First-principles data

Task: estimate the DD-RSH-CAM result for a Sb atom occupying a Cd lattice site in zinc blende cadmium sulfide.
Answer: distance from the Sb atom to its nearest neighbour, S (charge +3) 2.36 Å, displacement of the Sb atom from the lattice site (charge +3) 0.01 Å, distance from the Sb atom to its nearest neighbour, S (charge +2) 2.48 Å, displacement of the Sb atom from the lattice site (charge +2) 0.05 Å, distance from the Sb atom to its nearest neighbour, S (charge +1) 2.54 Å and displacement of the Sb atom from the lattice site (charge +1) 0.20 Å